Simulation summary

compound & case & method & quadrupole coupling constant e²qQ/h of ⁴³Ca [MHz] & net spin within the atom's Voronoi cell [electrons] \\
\hline
α-Al2O3 & Ca_Al-Hf_Al associate, charge -1, spin 1/2, about C3 symmetry, nucleus: Ca with 6 O at 2.09 to 2.29 Å, part of the defect, 2.83 Å from the atom with the most spin & PBEsol on HSE06 geometries & -3.87 & 0.078 \\